Crystal; Symmetry; Functional; Computed band-gap energy [eV]
BaCuPS₄; I4̄, no. 82; HSE06; 3.5